Crystal, Case, Theory, Remark, Result
"SiClF3/HfSi(210) adsorption system (Si-terminated surface, crystal axes chosen so that b < c < a)", -, rev-vdW-DF2, -, ΔZPE_ads 0.02 eV; net Bader charge of the adsorbate -0.08 e; Δφ on adsorption at 1.07 nm² per adsorbate -0.31 eV; largest harmonic frequency of the adsorbed species 975 cm⁻¹
N2 adsorbed on the Si/Ti-terminated Ti5Si3(0001) surface, -, rev-vdW-DF2, the program warned about an electronic state, ΔZPE_ads 0.04 eV; net Bader charge of the adsorbate -1.85 e; Δφ on adsorption at 1.44 nm² per adsorbate 0.14 eV; largest harmonic frequency of the adsorbed species 1053 cm⁻¹
PtF3_ads on platinum (111), -, rev-vdW-DF2, -, ΔZPE_ads 0.04 eV; net Bader charge of the adsorbate -0.61 e; Δφ on adsorption at 1.29 nm² per adsorbate 0.84 eV; largest harmonic frequency of the adsorbed species 565 cm⁻¹
CH3CH(CH3)CH3 adsorbed on Al/Cu-terminated η2-CuAl(001) (axes b < c < a), -, rev-vdW-DF2, -, ΔZPE_ads -0.01 eV; net Bader charge of the adsorbate -0.08 e; Δφ on adsorption at 1.23 nm² per adsorbate -0.21 eV; largest harmonic frequency of the adsorbed species 2994 cm⁻¹
NH3 adsorbed on Al/Cu-terminated θ-CuAl2(101), -, rev-vdW-DF2, -, ΔZPE_ads 0.09 eV; net Bader charge of the adsorbate -0.08 e; Δφ on adsorption at 1.41 nm² per adsorbate -0.62 eV; largest harmonic frequency of the adsorbed species 3406 cm⁻¹
"SiHCl3 on ZrSi2(021) (axes c < a < b), Si termination", -, rev-vdW-DF2, -, ΔZPE_ads 0 eV; net Bader charge of the adsorbate -0.08 e; Δφ on adsorption at 0.92 nm² per adsorbate -0.09 eV; largest harmonic frequency of the adsorbed species 2148 cm⁻¹
CH2F2_ads on rhodium (100), -, rev-vdW-DF2, -, ΔZPE_ads 0.02 eV; net Bader charge of the adsorbate -0.05 e; Δφ on adsorption at 1.16 nm² per adsorbate -0.39 eV; largest harmonic frequency of the adsorbed species 3021 cm⁻¹
CH3CH2CHCH2_ads on iridium (100), -, rev-vdW-DF2, -, ΔZPE_ads -0.02 eV; net Bader charge of the adsorbate -0.06 e; Δφ on adsorption at 1.19 nm² per adsorbate -0.64 eV; largest harmonic frequency of the adsorbed species 3015 cm⁻¹
Al(dmap)Cl2 adsorbed on Al-terminated NiAl(100), dmap: 1-dimethylamino-2-propoxide, rev-vdW-DF2, -, ΔZPE_ads 0.01 eV; net Bader charge of the adsorbate -1.45 e; Δφ on adsorption at 1.49 nm² per adsorbate -1.32 eV; largest harmonic frequency of the adsorbed species 3060 cm⁻¹
HfI3 adsorbed on Hf/N-terminated HfN(100), -, rev-vdW-DF2, -, ΔZPE_ads 0.02 eV; net Bader charge of the adsorbate -0.55 e; Δφ on adsorption at 1.03 nm² per adsorbate 0.83 eV; largest harmonic frequency of the adsorbed species 163 cm⁻¹